Calculated properties

* Sr2NiUO6 (P21/c): r2SCAN+U heat of formation -3.02 eV/atom
* MnO₃Sc (P1̄): r2SCAN+U+rVV10 heat of formation -2.93 eV/atom
* Li₂HPO₄·2H₂O (P1): r2SCAN+rVV10 heat of formation -1.75 eV/atom
* BrClHf (P2₁/m): r2SCAN+rVV10 heat of formation -1.55 eV/atom
* Sr3V2H2O5 (Immm): r2SCAN linear response, Monte Carlo Néel point calculated by the linear-response method 233 K
* Fe2VAl (Cmmm): r2SCAN meta-GGA heat of formation -0.20 eV/atom
* Ca₂MnNiSi₂ (P4/nmm), transition: Néel: PBE linear response Weiss temperature from linear-response exchange parameters -563 K
* BC₂N (R3m): r2SCAN meta-GGA magnetic moment per atom 0.00 μ_B/atom